[r2SCAN] ferroelectric lithium tantalate (R3c), P on the Ta site: Bader charge of the P atom (defect charge +4) = 3.90 e, Bader charge of the P atom (defect charge +2) = 3.88 e, Bader charge of the P atom (defect charge 0) = 3.85 e, Bader charge of the P atom (defect charge -2) = 2.38 e